Simulation summary

Q: What does HSE06 give for Zr on Si's site next to a vacancy of O in alpha-quartz SiO2 (P3221) (charge +1, spin 1/2, about C1 symmetry, nucleus: O with 2 Si at 1.58 to 1.64 Å, 1.58 Å from the atom with the most spin) (remark: this charge is never the stable one)?
A: The principal component of A(¹⁷O) with the smallest absolute value is -24.8 MHz, the ¹⁷O A-tensor eigenvalue of intermediate magnitude is -25.4 MHz, the oxygen-17 hyperfine interaction tensor eigenvalue farthest from zero is -60.7 MHz and the core correction A_1c to the ¹⁷O Fermi-contact hyperfine coupling is 9.02 MHz.

Q: What does HSE06 give for W in an interstitial position (W_{i}) in m-hafnium oxide (charge +1, spin 1/2, about C1 symmetry, nucleus: O with 4 Hf at 2.13 to 2.35 Å, 2.85 Å from the atom with the most spin)?
A: The principal component of A(¹⁷O) with the smallest absolute value is -24.0 MHz, the ¹⁷O A-tensor eigenvalue of intermediate magnitude is -24.1 MHz, the oxygen-17 hyperfine interaction tensor eigenvalue farthest from zero is -43.8 MHz and the core correction A_1c to the ¹⁷O Fermi-contact hyperfine coupling is 4.87 MHz.

Q: What does HSE06 give for a Fe atom occupying an Al lattice site (Fe_{Al}) in α-alumina (R-3c, no. 167) (charge -1, spin 2, about C1 symmetry, nucleus: O with 3 Al at 1.82 to 1.94 Å and 1 Fe at 1.95 Å, 1.95 Å from the atom with the most spin)?
A: The principal component of A(¹⁷O) with the smallest absolute value is -7.39 MHz, the ¹⁷O A-tensor eigenvalue of intermediate magnitude is -7.84 MHz, the oxygen-17 hyperfine interaction tensor eigenvalue farthest from zero is -12.7 MHz and the core correction A_1c to the ¹⁷O Fermi-contact hyperfine coupling is 1.91 MHz.